K2NaI3 (space group Immm) by HSE06 -> calculated min. direct gap 4.80 eV, calculated band gap in the presence of spin-orbit coupling 4.46 eV, calculated minimum direct band gap with spin-orbit coupling 4.46 eV
thallium chromium plutonium sulfide (Tl3Cr2PuS6) (space group C2/m) by HSE06 -> calculated min. direct gap 0.94 eV
Li2W(PO4)2 (space group P21/c) by HSE06 -> calculated min. direct gap 2.00 eV
Cs2AlPu3O12 (space group R-3m) by r²SCAN -> calculated min. direct gap 0.99 eV, calculated band gap in the presence of spin-orbit coupling 0.70 eV
cesium titanium bromide (Cs2TiBr4) (space group I4/mmm) by r2SCAN+U+rVV10 -> calculated min. direct gap 2.20 eV
rhombohedral DyOF by r²SCAN (remark: 4f levels left out) -> calculated min. direct gap 5.54 eV
Hf-Pt-Ga-Bi compound Hf2Pt2GaBi (space group I-42d) by HSE06 -> calculated min. direct gap 1.10 eV, calculated band gap in the presence of spin-orbit coupling 0.99 eV, calculated minimum direct band gap with spin-orbit coupling 0.99 eV
copper indium titanium selenide (CuInTiSe3) (space group P21/m) by HSE06 -> calculated min. direct gap 0.41 eV, calculated band gap in the presence of spin-orbit coupling 0.26 eV, calculated minimum direct band gap with spin-orbit coupling 0.43 eV
radium gadolinium molybdenum oxide (Ra2GdMoO6) (space group I4/mmm) by HSE06 -> calculated min. direct gap 1.17 eV
potassium promethium thorium selenide (K3Pm3ThSe8) (space group R-3m) by r2SCAN+rVV10 (remark: 4f levels left out) -> calculated min. direct gap 2.30 eV, calculated band gap in the presence of spin-orbit coupling 2.16 eV, calculated minimum direct band gap with spin-orbit coupling 2.16 eV
Ba-Mg-Bi compound BaMg2Bi2 (space group I4/mmm) by HSE06 -> calculated min. direct gap 0.85 eV, calculated band gap in the presence of spin-orbit coupling 0.12 eV, calculated minimum direct band gap with spin-orbit coupling 0.41 eV
barium strontium sulfide (BaSr5S6) (space group C2/m) by GW (G₀W₀@r2SCAN) -> calculated min. direct gap 4.64 eV, quasiparticle residue at the top of the valence band 0.78, quasi-particle pole strength at the conduction band bottom 0.83, calculated band gap in the presence of spin-orbit coupling 4.22 eV, calculated minimum direct band gap with spin-orbit coupling 4.60 eV